Formula  Case  Functional  Remark  Result
transition state of the gas-phase oxidative addition Ir(hfac)(CO)2 + HI → IrH(hfac)I(CO)2  singlet path; hfac: hexafluoroacetylacetonate  ωB97X-D3(BJ)  -  magnitude of the imaginary frequency 189 cm-1; total Hirshfeld charge on the first reactant's atoms 0.11 e
transition state of the gas-phase protolysis Rh(EtCp)(CO)2 + HCOOH → Rh(HCOO)(CO)2 + EtCpH  singlet path; EtCpH: 1-ethylcyclopentadiene  ωB97X-D3(BJ)  -  magnitude of the imaginary frequency 1471 cm-1; total Hirshfeld charge on the first reactant's atoms 0.08 e
gas-phase TS for protolytic formation of Nb(CH3S)Cl4 from NbCl5 and CH3SH with release of HCl  singlet path  ωB97X-D3(BJ)  -  magnitude of the imaginary frequency 493 cm-1; total Hirshfeld charge on the first reactant's atoms -0.03 e
transition state for the gas-phase ligand-exchange reaction InF3 + SiCl4 → InClF2 + SiCl3F  singlet path  ωB97X-D3(BJ)  -  magnitude of the imaginary frequency 124 cm-1; total Hirshfeld charge on the first reactant's atoms -0.13 e
saddle point for the gas-phase Ti(CH3)Cl3 + H → Ti(CH2)Cl3 + H2 abstraction reaction  doublet path  ωB97X-D3(BJ)  -  magnitude of the imaginary frequency 1468 cm-1; total Hirshfeld charge on the first reactant's atoms -0.03 e; net spin population on the first reactant's atoms 0.56
first transition state in the aqueous cleavage of the In-O bond of [In(OH)3-OSi(OH)3]⁻ (a cluster model of a silicate of In) by HF2⁻  3 further explicit waters, etchant at 1 mol/L, a path on which the metal first binds the new group; at this point: In-F forms  B3LYP-D4/C-PCM  continuum solvation is poor at so high a charge  magnitude of the imaginary frequency 65 cm-1
the first transition state in the aqueous cleavage of the Ta-O bond of TaO(OH)2-OTaO(OH)2 (a cluster model of Ta2O5) by H2O2 (keeping its O-O bond)  3 further explicit waters, etchant at 1 mol/L, a path on which the metal first binds the new group; at this point: Ta-O forms  B3LYP-D4/C-PCM  -  magnitude of the imaginary frequency 116 cm-1
transition state of the gas-phase reaction MoH2Cp2 + SiH(NH2)3 → MoH3Cp + Si(NH2)3(cyclo[CHCHCHCHCH])  singlet path; second reactant: a molecular model of a hydride on nitride; surface modeled: silicon nitride  ωB97X-D3(BJ)  another of the model's groups binds in the highest saddle, which may lie too low  magnitude of the imaginary frequency 165 cm-1; Mo-Si distance (additional bond between the two reactants) 2.60 Å; Mo-Si Mayer bond order (additional bond between the two reactants) 0.41; Mo-N distance (additional bond between the two reactants) 2.24 Å; Mo-N Mayer bond order (additional bond between the two reactants) 0.43; total Hirshfeld charge on the first reactant's atoms -0.15 e
transition state of the gas-phase oxygen transfer Rh(MeCp) + N2O → RhO(MeCp) + N2  singlet path  ωB97X-D3(BJ)  spin-contaminated  magnitude of the imaginary frequency 75 cm-1; Rh-N distance (additional bond between the two reactants) 2.02 Å; Rh-N Mayer bond order (additional bond between the two reactants) 0.56; total Hirshfeld charge on the first reactant's atoms 0.43 e; magnitude of the net spin population on the first reactant's atoms 0.74
transition state for the gas-phase ligand-exchange reaction ScBr3 + SiCl(CH3)3 → ScBr2Cl + SiBr(CH3)3  singlet path  ωB97X-D3(BJ)  -  magnitude of the imaginary frequency 157 cm-1; total Hirshfeld charge on the first reactant's atoms -0.19 e
transition state of the gas-phase ligand exchange Rh(EtCp)(CO)2 + AlCl3 → RhCl(CO)2 + Al(EtCp)Cl2  singlet path, step 1 of 2  ωB97X-D3(BJ)  -  magnitude of the imaginary frequency 103 cm-1; total Hirshfeld charge on the first reactant's atoms 0.37 e
transition state for the gas-phase ligand-exchange reaction WOF4 + SiH2I2 → WOF3I + SiH2FI  singlet path  ωB97X-D3(BJ)  -  magnitude of the imaginary frequency 132 cm-1; total Hirshfeld charge on the first reactant's atoms -0.10 e
the third transition state in the aqueous cleavage of the Ti-O bond of TiF3-OTi(OH)3 (a cluster model of TiO2) by HCl  3 further explicit waters, etchant at 1 mol/L, its parts already together, a path on which the metal first binds the new group; at this point: Ti-O breaks  B3LYP-D4/C-PCM  -  magnitude of the imaginary frequency 51 cm-1
transition state for the protolysis reaction AlH(CH3)2 + CH3C(O)OH → Al(CH3C(O)O)(CH3)2 + H2 in the gas phase  singlet path  ωB97X-D3(BJ)  -  magnitude of the imaginary frequency 883 cm-1; Al-H distance (additional bond between the two reactants) 2.18 Å; Al-H Mayer bond order (additional bond between the two reactants) 0.15; total Hirshfeld charge on the first reactant's atoms -0.02 e
transition state for the gas-phase ligand-exchange reaction WBr5 + GeH4 → WHBr4 + GeH3Br  doublet path  ωB97X-D3(BJ)  -  magnitude of the imaginary frequency 172 cm-1; W-Ge distance (additional bond between the two reactants) 3.24 Å; W-Ge Mayer bond order (additional bond between the two reactants) 0.16; total Hirshfeld charge on the first reactant's atoms -0.12 e; net spin population on the first reactant's atoms 1.00
the transition state of the gas-phase protolysis VCl4 + CH3OH → V(CH3O)Cl3 + HCl  doublet path  ωB97X-D3(BJ)  -  magnitude of the imaginary frequency 912 cm-1; total Hirshfeld charge on the first reactant's atoms -0.14 e; net spin population on the first reactant's atoms 0.99
transition state of the gas-phase reaction Ru(EtCp)(dmpd) + Si(NH2)4 → Ru(EtCp)(NH2) + Si(NH2)3(CH(C(CH2)(CH3))2)  singlet path, step 2 of 2; second reactant: a molecular model of an amino group; surface modeled: silicon nitride; dmpd: 2,4-dimethylpentadienyl  ωB97X-D3(BJ)  another of the model's groups binds in the highest saddle, which may lie too low  magnitude of the imaginary frequency 78 cm-1; Ru-N distance (additional bond between the two reactants) 2.15 Å; Ru-N Mayer bond order (additional bond between the two reactants) 0.46; total Hirshfeld charge on the first reactant's atoms 0.06 e
the transition state of the gas-phase abstraction Ti(CH3)2Cp2 + NH2 → Ti(CH2)(CH3)Cp2 + NH3  doublet path  ωB97X-D3(BJ)  -  magnitude of the imaginary frequency 1693 cm-1; C-N distance (additional bond between the two reactants) 2.59 Å; C-N Mayer bond order (additional bond between the two reactants) 0.12; total Hirshfeld charge on the first reactant's atoms 0.07 e; net spin population on the first reactant's atoms 0.46
the transition state of the gas-phase abstraction Ir(cod)Cp + H → Ir(cyclo[CH2CH2CHCHCH2CHCHCH])Cp + H2  doublet path; cod: 1,5-cyclooctadiene  ωB97X-D3(BJ)  -  magnitude of the imaginary frequency 1325 cm-1; total Hirshfeld charge on the first reactant's atoms 0.06 e; net spin population on the first reactant's atoms 0.54
first transition state in the aqueous cleavage of the Sn-O bond of Sn(OH)3-OGa(OH)2(H2O) (a cluster model of an oxide of In, Ga, Zn or Sn, such as IGZO or ITO) by HCl  3 further explicit waters, etchant at 1 mol/L, its parts already together, a path on which the metal first binds the new group; at this point: Sn-Cl forms  B3LYP-D4/C-PCM  -  magnitude of the imaginary frequency 72 cm-1; angle between the forming bond and the bond to the leaving group 69 degrees
the transition state of the gas-phase ligand exchange Ir(acac)(CO)2 + TiCl4 → IrCl(CO)2 + Ti(acac)Cl3  singlet path, step 1 of 2; acac: acetylacetonate  ωB97X-D3(BJ)  -  magnitude of the imaginary frequency 72 cm-1; total Hirshfeld charge on the first reactant's atoms 0.17 e
transition state of the gas-phase ligand exchange W((CH3)3CN)2(N(CH3)2)2 + Si2H6 → WH((CH3)3CN)2(N(CH3)2) + CH3N(CH3)SiH2SiH3  singlet path  ωB97X-D3(BJ)  -  magnitude of the imaginary frequency 25 cm-1; W-Si distance (additional bond between the two reactants) 2.89 Å; W-Si Mayer bond order (additional bond between the two reactants) 0.18; total Hirshfeld charge on the first reactant's atoms 0.21 e
the transition state of the gas-phase ligand exchange Ru(CH2CHCH2)2(cod) + BH3 → RuH(CH2CHCH2)(cod) + BH2CH2CHCH2  singlet path, step 1 of 2; cod: 1,5-cyclooctadiene  ωB97X-D3(BJ)  -  magnitude of the imaginary frequency 179 cm-1; total Hirshfeld charge on the first reactant's atoms 0.40 e
transition state of the gas-phase ligand exchange Pt(CH3)2(cod) + BCl3 → Pt(CH3)(cod)Cl + BCl2CH3  singlet path; cod: 1,5-cyclooctadiene  ωB97X-D3(BJ)  -  magnitude of the imaginary frequency 77 cm-1; total Hirshfeld charge on the first reactant's atoms 0.57 e